Crystal; Symmetry; System; Method; Remark; Result
4H-silicon carbide; No. 186; Zn_C, on the 2b site with 4 Si neighbours at a mean 1.88 Å; DD-RSH-CAM; -; 300 K emission peak width (FWHM) for capture of a VBM hole by the 0 charge state 0.38 eV
HZO; No. 2; H_O, an ordered alloy, on the 2i site with 1 Hf + 2 Zr + 1 O neighbours at a mean 2.20 Å; DD-RSH-CAM; "the carriers may be the host's own; a charge may not be stable; this method missed its lab check on levels"; 300 K emission peak width (FWHM) for capture of a VBM hole by the 0 charge state 0.65 eV
indium aluminum arsenide In₃AlAs₄; No. 215; Ta_In, an ordered alloy; HSE; -; FWHM at 300 K of the luminescence from electron capture by a centre of charge +2 0.18 eV
hexagonal lanthanum oxide; No. 164; Nb_La; HSE; -; 300 K emission peak width (FWHM) for capture of a VBM hole by the +1 charge state 0.71 eV
ceria (CeO₂); -; Crᵢ; HSE; "a lower state may be missing; this method missed its lab check on levels"; FWHM at 300 K of the luminescence from electron capture by a centre of charge +4 0.64 eV
molybdenite (molybdenum disulfide); No. 194; F_S; DD-RSH-CAM; this method missed its lab check on levels; FWHM at 300 K of the luminescence from electron capture by a centre of charge +1 0.33 eV
InAl7N8; Cm; W on In's site, an ordered alloy; HSE; -; 300 K emission peak width (FWHM) for capture of a VBM hole by the +1 charge state 0.61 eV
C; Fd-3m; interstitial Mn; DD-RSH-CAM; "a lower state may be missing; this method missed its lab check on levels"; 300 K emission peak width (FWHM) for capture of a VBM hole by the -1 charge state 0.37 eV